First-principles data

HSE06 ΔSCF on r²SCAN geometries run on bixbyite In₂O₃, Br-for-O substitution, charge +3, atom: In with 4 O at 2.04 to 2.11 Å and 1 Br at 2.57 Å, 2.6 Å from the defect (remark: such values missed their lab check, which had only other elements) finished: In 3d binding energy shift with respect to the corresponding site in the pristine bulk = 1.71 eV, In 3d binding energy minus its site-averaged value in the defect-free lattice = 1.72 eV
LAK on r²SCAN geometries run on 4H-SiC (P63mc) doped with 3.8×10²⁰ cm⁻³ B (0.781% of the C sublattice), periodic array of neutral dopants, site beside 4 Si (quasi-cubic), at the undoped r2SCAN lattice, site symmetry 3m, no spin-orbit coupling (remark: not checked against measurements; another form is close in energy, and other methods may prefer it; its carriers are neither clearly free nor bound; the valence band edge is ill-defined) finished: dopant-induced shift ΔE of the lowest-lying sublevel of the majority-spin valence-band edge = -0.093 eV, spectral weight w of the lowest-lying sublevel of the majority-spin valence-band edge = 42 %, change in energy with doping of the next-to-lowest level split from the top of the valence band, for majority spin = 0.155 eV, spectral weight of the second-lowest VBM-derived level (majority spin) = 53 %
r²SCAN with HSE06 band edges run on baddeleyite-type HfO₂, Bi-for-Hf substitution (remark: spin-orbit coupling matters here, and is left out; a charge may not be stable; the host's gap may be too narrow; this method missed its lab check) finished: (+/0) defect level above the top of the valence band = 1.91 eV, (+/0) defect level below the bottom of the conduction band = 3.78 eV, (0/−) defect level above the top of the valence band = 1.91 eV, (0/−) defect level below the bottom of the conduction band = 3.77 eV
GGA-PBEsol run on Ta- and N-doped o-HfO₂ (Pca2₁), Ta on 12.5% of cation sites and N on 6.25% of anion sites, stress-free, one quasi-random Hf28Ta4O60N4 cell, uniform polarization reversal with the polar and spacer layers swapping roles (remark: not checked against measurements) finished: activation barrier for ferroelectric switching = 97.0 meV per formula unit, energy of the switched state relative to the initial state, with the dopant sites unchanged = 41.1 meV per formula unit, spontaneous polarization Ps (half the switched charge along c) = 57.1 μC cm⁻²
transition-state theory with Eckart tunneling on CCSD(T)//ωB97X-D3(BJ) run on gas-phase addition reaction of MoO₂I₂ with SiH₂Cl₂ giving MoO(SiH₂ClO)ClI₂ (remark: not checked against measurements; may be far slower at low pressure; its basis overbinds saddles with such heavy atoms, so the barrier is probably too low) finished: log10 k at 100 °C (high-pressure limit, k in cm³ molecule⁻¹ s⁻¹) = -27.0, log10 k at 200 °C (high-pressure limit, k in cm³ molecule⁻¹ s⁻¹) = -24.5, log10 k at 300 °C (high-pressure limit, k in cm³ molecule⁻¹ s⁻¹) = -22.9, log10 k at 400 °C (high-pressure limit, k in cm³ molecule⁻¹ s⁻¹) = -21.8
rev-vdW-DF2 run on solid In(acac)(Me)2, molecular crystal, space group P-1, 2 formula units per primitive cell (remark: this method missed its lab check on differences between like compounds; melting and decomposition are ignored; this method overstates metal-organics' vapor pressures, on average over tenfold; this functional's sublimation energies depend on the pseudopotentials) finished: log₁₀(P_sat/Pa) at 0 °C = -0.7, log₁₀(P_sat/Pa) at 25 °C = 0.8, log₁₀(P_sat/Pa) at 50 °C = 2.0, log₁₀(P_sat/Pa) at 100 °C = 3.9, temperature at which the vapour pressure of the solid reaches 1 Torr = 326 K
r²SCAN run on polar o-Hf₀.₅Zr₀.₅O₂ with 6.25% of the cations replaced by Yb and 1.56% of the O sites left vacant as compensation, stress-free, one quasi-random Hf15Zr15Yb2O63 cell, single domain, axis 1 the long one and 3 along the polarization as counted from fluorite (remark: not checked against measurements) finished: stiffness tensor element c44 = 85 GPa, stiffness tensor element c55 = 78 GPa, stiffness tensor element c66 = 115 GPa
r²SCAN ΔSCF run on 4H-SiC, pair made of an O interstitial defect and a Si-on-C antisite, 4H polytype, charge +2, on the C site with 4 Si at 1.88 to 1.90 Å, atom: Si with 1 O at 1.71 Å, 1 C at 2.03 Å and 3 Si at 2.11 to 2.35 Å, part of the defect (remark: such values missed their lab check; the frozen core may make Si's shifts 10 to 20% too large) finished: Si 2p binding energy minus its site-averaged value in the defect-free lattice = 0.63 eV, initial-state Si 2p binding-energy shift with respect to the Si site average in the pristine crystal = 0.86 eV, core-hole screening component of the Si 2p XPS chemical shift with respect to the mean over silicon sites in the defect-free crystal = -0.23 eV
r²SCAN+rVV10//rev-vdW-DF2 run on tmeda adsorbed on Si-terminated CoSi2(111), tmeda: tetramethylethylenediamine (remark: the same calculation in rev-vdW-DF2 missed its lab check) finished: Ead (negative = bound) = -1.88 eV, formation energy w.r.t. CH₄(g) + NH₃(g) + H₂(g) = 4.61 eV
ωB97X-D3(BJ) run on transition structure for gas-phase silyl-group transfer between HfF₄ and Si₂H₆ to form Hf(SiH₃)F₃ and SiH₃F, singlet path finished: r_Si–F (forming bond) = 1.73 Å, Mayer's bond order for the nascent silicon-fluorine bond = 0.73
r²SCAN run on low-density non-crystalline InGaZnO₄ (mass density 4.75 g/cm³), O atom (bonded to 2 In and 2 Zn; 2.86 Å from the defect) at an O vacancy holding two H (charge +2; as one H on metal and a hydroxyl; the missing O was bonded to 1 In and 3 Zn; nearest metals Zn at 1.9 Å, In at 1.9 Å, Zn at 2.0 Å, Zn at 3.1 Å and Zn at 3.2 Å) (remark: not checked against measurements; a learned potential made the glass; without the cell's charged background, about 0.2 eV higher per unit of positive charge; with the core hole its sign may differ) finished: initial-state O 1s core-level binding energy shift relative to the O average in the defect-free film = -0.01 eV, ΔEB(O 1s, initial state) with respect to the same site in the defect-free cell = 0.14 eV
r²SCAN run on amorphous Ga2O3, O atom (bonded to 3 Ga; 3.03 Å from the defect) at an O vacancy holding one H (charge +1; as H on metal; the missing O was bonded to 3 Ga; nearest metals Ga at 1.7 Å, Ga at 2.5 Å, Ga at 2.6 Å, Ga at 3.6 Å and Ga at 3.6 Å) (remark: not checked against measurements; a learned potential made the glass; includes a lasting rearrangement of the glass; without the cell's charged background, about 0.2 eV higher per unit of positive charge; with the core hole its sign may differ) finished: initial-state O 1s core-level binding energy shift relative to the O average in the defect-free film = 0.25 eV, ΔEB(O 1s, initial state) with respect to the same site in the defect-free cell = 0.22 eV
r²SCAN on HSE06 geometries run on hexagonal La2O3 (P-3m1), vacancy of La, charge -2, spin 1/2, about Cs symmetry, nucleus: O with 1 O at 2.41 Å and 6 La at 2.73 to 2.87 Å, with the most spin (remark: this charge is never the stable one; the state is in doubt; in a test radical the isotropic part was over 25% off the all-electron value) finished: ¹⁷O Fermi contact term = -86.5 MHz, ¹⁷O anisotropic HFCC A_aniso (A∥ = A_iso + 2A_aniso) = -93.1 MHz
ωB97X-D3(BJ) run on the gas-phase addition MoO2F2 + H2O → MoO(OH)2F2 finished: Mo Hirshfeld charge (first reactant) = 1.10 e, bond distance d(H–O) (reactant 2, reacting bond) = 0.96 Å, Mayer's bond order for the reacting hydrogen-oxygen bond in the second-listed reactant = 1.00
HSE06 on r²SCAN geometries run on a-In–Ga–Zn–O with cation ratio In:Ga:Zn = 5:1:6, H atom (neighbours Zn at 1.70 Å (which has 4 O), In at 2.28 Å (4 O); nearest O at 2.39 and 2.46 Å) with the most spin in its sphere at interstitial H (charge 0; as H on metal; nearest metals Zn at 1.7 Å, In at 2.3 Å, In at 2.5 Å, In at 3.1 Å and Zn at 3.2 Å) (remark: a learned potential made the glass; the structure isn't a minimum in HSE06; this form is never the stable one in HSE06) finished: A_iso(¹H) = 886 MHz, principal value of A(¹H) with the smallest magnitude = 884 MHz, principal ¹H hyperfine coupling constant of intermediate magnitude = 886 MHz, principal hyperfine parameter Aii of ¹H (largest in magnitude) = 888 MHz
optB88-vdW//r²SCAN+rVV10 run on w-CoO(0001) with a bridging OH density of 5.7 × 10¹⁴ cm⁻² (Co native oxide model), bis(ethylcyclopentadienyl)ruthenium adsorbed on a full inhibitor layer of acetylacetone (enol) (bound by Hacac + OH* → C5H7O2* + H2O; 2.8 per nm²), 1.40 nm² cell (remark: not checked against measurements; this method nearly closes the oxide's gap) finished: energy of molecular adsorption, with negative values meaning bound = -1.01 eV
transition-state theory on r²SCAN+rVV10 run on amorphous SiO₂ with 4.1 OH/nm², reaction OH* + PhPO3H2 → C6H6O3P* + H2O (PhPO3H2 = phenylphosphonic acid), 1.45 nm² cell, gas at 10 Pa (remark: this method missed its lab check on sticking probabilities; one patch of a glass that a learned potential made; the slab has a lower form) finished: activation energy of the reaction from the adsorbed state, from the local Arrhenius slope at 250 °C = 0.75 eV, lg(A/s⁻¹) for the forward reaction of the adsorbed reactant, T = 250 °C = 12.4, decadic logarithm of the rate coefficient in s⁻¹ for reaction out of the adsorbed state at 250 °C = 5.2, log10(k_−1/s⁻¹) for the reverse step at 250 °C = 7.1, lg of the reactive collision probability at the surface at 250 °C = -0.1
r²SCAN run on In-Zn-O in the amorphous phase (In:Zn at. ratio 1:3), O atom (bonded to 4 Zn at 1.93 to 2.04 Å), defect-free, quenched sample 2 (remark: such values missed their lab check; a learned potential made the glass) finished: ¹⁷O C_Q = -2.00 MHz, EFG tensor asymmetry = 0.45
rev-vdW-DF2 run on van der Waals stack of 3 GaS monolayers in AbbA-BccB-CaaC registry, sites lettered from the bottom, anions in capitals (remark: not checked against measurements) finished: VBM energy with the top-side vacuum level set to zero = -6.010 eV, conduction band minimum relative to the top vacuum level = -4.162 eV
transition-state theory on rev-vdW-DF2//r²SCAN+rVV10 run on bare (100) face of TiN, reaction MoO2Cl2 → MoO2Cl* + Cl* at a full inhibitor layer of pyridine (bound by pyridine → C5H4N* + ½ H2; 4.5 per nm²), 1.78 nm² cell, gas at 10 Pa (remark: not checked against measurements; from a constrained structure, not a true saddle; the adsorbed precursor is ionized, so this holds only at about one per cell; the product can fall back, so it assumes a further step that takes 1 s; the top may be a constrained point on the way into the layer; with estimated vibrations) finished: log10 of the site-normalised net rate (s⁻¹) at 250 °C, parallel reactions not considered = -3.4, log10 of the site-normalised net rate (s⁻¹) at 400 °C, parallel reactions not considered = -5.8, log10 of the site-normalised net rate (s⁻¹) at 550 °C, parallel reactions not considered = -7.3
r²SCAN run on HfZrO4 (Pc), W on Hf's site, net spin 2 μB at charge 0 and 3 μB at charge -1 (remark: the host also self-traps holes; such values missed their lab check) finished: photoluminescence linewidth at 0 K for recombination of a valence-band hole with the defect in charge state -1 = 0.46 eV
ωB97M-V//ωB97X-D3(BJ) run on gaseous WO2(NEtMe)2, name: bis(ethylmethylamido)dioxotungsten finished: energy of the optimised cation relative to the vertically ionised molecule = -0.24 eV
r²SCAN-D4//ωB97X-D3(BJ) run on gaseous RhCp(C2Me2)(CO), name: (2-butyne)(carbonyl)(cyclopentadienyl)rhodium (remark: not checked against measurements) finished: vertical ionization potential = 7.15 eV, adiabatic ionisation energy = 6.78 eV, adiabatic electron affinity (rearranged anion) = 0.36 eV, vertical detachment energy of the isomerized anion = 2.24 eV
transition-state theory on ωB97M-V//r²SCAN+rVV10 run on Si₀.₅Ge₀.₅(100)-(2×1) slab with one H adsorbed on each atom of the surface dimers, reaction Ge-H* + SiH2Cl2 → Ge-SiH2Cl* + HCl, 1.22 nm² cell, gas at 10 Pa (remark: r2SCAN+rVV10 missed its lab check on sticking probabilities; one random arrangement of the alloy; with estimated vibrations) finished: log10 of the site-normalised net rate (s⁻¹) at 150 °C, parallel reactions not considered = -18.1, log10 of the site-normalised net rate (s⁻¹) at 250 °C, parallel reactions not considered = -14.5, log10 of the site-normalised net rate (s⁻¹) at 350 °C, parallel reactions not considered = -12.0, log10 of the site-normalised net rate (s⁻¹) at 450 °C, parallel reactions not considered = -10.2